DFT results

When the (N$_\text{O}$–N$_\text{O}$) defect complex in monoclinic zirconium(IV) oxide (space group P2$_1$/c, No. 14) (charge +2, spin 1, on the O site with 3 Zr at a mean 2.09 Å and the O site with 3 Zr at a mean 2.09 Å, about C1 symmetry, nucleus: N with 1 N at 1.26 Å and 2 Zr at 2.23 to 2.28 Å, part of the defect and with the most spin) is calculated with PBEsol on HSE06 geometries (remark: the ground state is unsure; the sign means little, as η is near 1), the quadrupolar coupling constant C$_Q$ for nitrogen-14 is 0.55 MHz.
When Ca on Al's site next to Li on Al's site in wurtzite AlN (space group P63mc) (charge -2, spin 1/2, about Cs symmetry, nucleus: N with 3 Al at 1.82 to 1.83 Å and 1 Li at 1.98 Å, 3.07 Å from the atom with the most spin, mean of 2 alike) is calculated with r2SCAN on HSE06 geometries, the quadrupolar coupling constant C$_Q$ for nitrogen-14 is -0.52 MHz and the integrated spin magnetization in the atom's Voronoi volume is 0.034 electrons.
We ran r2SCAN on HSE06 geometries on the (N$_\text{B}$–V$_\text{B}$) defect complex in h-boron nitride (at the measured lattice, charge -2, spin 1/2, about C1 symmetry, nucleus: N with 3 B at 1.43 to 1.46 Å, 2.85 Å from the atom with the most spin) and found that its quadrupolar coupling constant C$_Q$ for nitrogen-14 is 0.20 MHz and its integrated spin magnetization in the atom's Voronoi volume is 0.030 electrons.
We ran r2SCAN on HSE06 geometries on N on O's site next to interstitial H in cubic Y2O3 (space group Ia-3) (charge -1, spin 1/2, about C1 symmetry, nucleus: N with 1 H at 1.03 Å and 4 Y at 2.32 to 2.43 Å, part of the defect, 2.43 Å from the atom with the most spin) (remark: this charge is never the stable one) and found that its quadrupolar coupling constant C$_Q$ for nitrogen-14 is 2.76 MHz and its integrated spin magnetization in the atom's Voronoi volume is 0.006 electrons.
When N on O's site next to interstitial H in HfO2 (space group Pca21) (charge +1, spin 1/2, on the O site with 3 Hf at a mean 2.10 Å, about C1 symmetry, nucleus: N with 1 H at 1.02 Å and 3 Hf at 2.13 to 2.49 Å, part of the defect and with the most spin) is calculated with PBEsol on HSE06 geometries (remark: this charge is never the stable one; the electron may be partly the host's own; the sign means little, as η is near 1), the quadrupolar coupling constant C$_Q$ for nitrogen-14 is -3.71 MHz.
We ran r2SCAN on HSE06 geometries on the Cd$_\text{Si}$ defect in beta-trisilicon tetranitride (charge 0, spin 1, about Cs symmetry, nucleus: N with 2 Si at 1.73 Å and 1 Cd at 2.10 Å, with the most spin) and found that its quadrupolar coupling constant C$_Q$ for nitrogen-14 is 4.17 MHz and its integrated spin magnetization in the atom's Voronoi volume is 0.685 electrons.
When As on N's site next to F on N's site in wurtzite GaN (space group P63mc) (charge +1, spin 1/2, about C1 symmetry, nucleus: N with 4 Ga at 1.92 to 1.96 Å, 3.37 Å from the atom with the most spin, mean of 2 alike) is calculated with hybrid DFT (HSE06) (remark: this charge is never the stable one; the sign means little, as η is near 1), the quadrupolar coupling constant C$_Q$ for nitrogen-14 is -0.33 MHz and the nuclear quadrupole coupling asymmetry η is 0.98.
When Al on Si's site next to O on N's site in Si2N2O (space group Cmc21) (charge -1, spin 1/2, about C1 symmetry, nucleus: N with 3 Si at 1.72 to 1.74 Å, 1.74 Å from the atom with the most spin) is calculated with r2SCAN on HSE06 geometries (remark: this charge is never the stable one), the quadrupolar coupling constant C$_Q$ for nitrogen-14 is -2.02 MHz and the integrated spin magnetization in the atom's Voronoi volume is 0.065 electrons.
We ran r2SCAN on HSE06 geometries on the (N$_\text{O}$–N$_\text{O}$) defect complex in rutile tin(IV) oxide (charge -1, spin 1/2, about Cs symmetry, nucleus: N with 3 Sn at 2.01 to 2.02 Å, part of the defect, 3.32 Å from the atom with the most spin) and found that its quadrupolar coupling constant C$_Q$ for nitrogen-14 is -2.90 MHz and its integrated spin magnetization in the atom's Voronoi volume is 0.087 electrons.
When the (N$_\text{O}$–Y$_\text{Ge}$) defect complex in alpha-quartz germanium(IV) oxide (charge +1, spin 1/2, about C1 symmetry, nucleus: N with 1 O at 1.33 Å, 1 Ge at 1.89 Å and 1 Y at 2.37 Å, part of the defect and with the most spin) is calculated with DD-PBE0 on HSE06 geometries (remark: a lower, rearranged state exists; the sign means little, as η is near 1), the quadrupolar coupling constant C$_Q$ for nitrogen-14 is -4.58 MHz.